Calculated properties

## YAuSnTe3 in Pnma
r²SCAN+rVV10 results
field gradient Vzz (Au): 20.3 ×10²¹ V/m²
field gradient's asymmetry (Au): 0.58
quadrupole coupling size (Au): 268 MHz
highest NQR line (Au): 141 MHz